Simulation summary

Mg2Hg [I41/amd] | r2SCAN, for the best-conducting or the mean polarisation | energy of the lowest plasmon for the best-conducting or the mean polarisation: 10.35 eV
Y2LiSi2 [No. 127] | r2SCAN, for the best-conducting or the mean polarisation | energy of the lowest plasmon for the best-conducting or the mean polarisation: 14.52 eV